compound	space group	case	functional	Bader charge of O (mean over 2 atoms 2.2 Å from the defect's centre) [e]	Bader charge of O (mean over 2 atoms 2.3 Å from the defect's centre) [e]	Bader charge of Al (one atom 2.4 Å from the defect's centre) [e]	Bader charge of O (one atom 2.7 Å from the defect's centre) [e]	Bader charge of Al (one atom 2.7 Å from the defect's centre) [e]	Bader charge of O (mean over 2 atoms 2.9 Å from the defect's centre) [e]
α-Al2O3	R-3c	zinc atom occupying an aluminum lattice site next to a vacancy on the oxygen sublattice, charge +1	r2SCAN meta-GGA	-1.60	-1.57	2.50	-1.69	2.49	-1.68